Calculated properties

1. Al<sub>2</sub>In<sub>3</sub>As<sub>2</sub>Sb<sub>3</sub> (No. 160): DFT-PBE average volume per atom 31.1 Å³/atom